Crystal & Space group & Case & Theory & Remark & Result \\
\hline
monoclinic HfO₂ & - & Ca-Cu pair (Ca_{Hf}–Cuᵢ), charge 0, spin 1/2, about C1 symmetry, nucleus: Cu with 4 O at 1.90 to 1.94 Å, 1 Ca at 2.52 Å and 1 Hf at 2.58 Å, part of the defect and with the most spin & r²SCAN on HSE06 geometries & transition-metal guests' couplings missed their lab check; much of the isotropic part may be the PAW potential's error; the orbital term is left out, and may be large & isotropic ⁶³Cu hyperfine coupling a -346 MHz \\
hexagonal La₂O₃ & - & Cu substitutional on La (Cu_{La}), charge +2, spin 1, about C1 symmetry, nucleus: Cu with 4 O at 1.84 to 1.88 Å and 2 La at 3.21 to 3.22 Å, part of the defect, 3.66 Å from the atom with the most spin & r²SCAN on HSE06 geometries & transition-metal guests' couplings missed their lab check; a lower, rearranged state exists & isotropic ⁶³Cu hyperfine coupling a -0.85 MHz; axial ⁶³Cu hyperfine coupling b (A∥ = a + 2b) 1.10 MHz \\
3C-SiC & F-43m & Cu on Si's site, 3C polytype, charge +1, spin 1, about C3v symmetry, nucleus: Cu with 4 C at 2.00 to 2.03 Å, part of the defect and with the most spin & DFT-HSE06 & transition-metal guests' couplings missed their lab check; much of the isotropic part may be the PAW potential's error; the orbital term is left out, and may be large & isotropic ⁶³Cu hyperfine coupling a -137 MHz \\
wurtzite ZnO & P6₃mc, No. 186 & Cu-N pair (Cu_{Zn}–N_{O}), charge -1, spin 1/2, about C3v symmetry, nucleus: Cu with 1 N at 1.87 Å and 3 O at 2.04 Å, part of the defect and with the most spin & PBEsol on HSE06 geometries & transition-metal guests' couplings missed their lab check; much of the isotropic part may be the PAW potential's error; the orbital term is left out, and may be large & isotropic ⁶³Cu hyperfine coupling a 104 MHz \\